Q: What does AM05 give for AgCaO4Sb [I-4] (in the CaAgAsO4 lattice)?
A: The calculated minimum direct energy gap is 0.982 eV.

Task: estimate the r2SCAN result for O4WZr [Pc] (remark: doubtful: two programs disagree under PBEsol).
Answer: average nearest-neighbor distance at the 7-coordinate W site 2.076 Å